Within r²SCAN, LiBa4B3N6 in #229 is found to have a theoretical density of 4.61 g/cm^3, a decomposition energy ΔEd (compound minus competing phases) of 20 meV atom⁻¹ and a cohesive energy per atom of 5.25 eV per atom. In the lab, it shows a density of 4.564 g/cm³ (cubic, X-ray density).
Within r²SCAN, TaFeSi2 in #55 is found to have a theoretical density of 9.40 g/cm^3, a decomposition energy ΔEd (compound minus competing phases) of 28 meV atom⁻¹, a cohesive energy per atom of 5.92 eV per atom and an electronic density of states at the Fermi level N(EF) of 0.47 per eV per atom.
NbMn2Pd9 in #123 was studied in r²SCAN, where its theoretical density equals 10.69 g/cm^3, its decomposition energy ΔEd (compound minus competing phases) equals 14 meV atom⁻¹, its cohesive energy per atom equals 4.56 eV per atom and its electronic density of states at the Fermi level N(EF) equals 0.55 per eV per atom.
Within r2SCAN+rVV10, Nd3NS3 in #62 is found to have a theoretical density of 5.64 g/cm^3 and a decomposition energy ΔEd (compound minus competing phases) of -12 meV atom⁻¹.
melilite-type Gd2Be2GeO7 was studied in r²SCAN, where its theoretical density equals 6.37 g/cm^3, its decomposition energy ΔEd (compound minus competing phases) equals -28 meV atom⁻¹ and its cohesive energy per atom equals 6.34 eV per atom.
Zn8PtSc15O32 in #12 was studied in HSE, where its theoretical density equals 4.75 g/cm^3 and its decomposition energy ΔEd (compound minus competing phases) equals 49 meV atom⁻¹.
MnTi2O6 in #136 was studied in r2SCAN+U, where its theoretical density equals 4.52 g/cm^3 and its decomposition energy ΔEd (compound minus competing phases) equals 17 meV atom⁻¹.
Within r2SCAN+rVV10, AgGaTeSe in #24 is found to have a theoretical density of 5.86 g/cm^3, a decomposition energy ΔEd (compound minus competing phases) of 15 meV atom⁻¹ and a cohesive energy per atom of 3.25 eV per atom.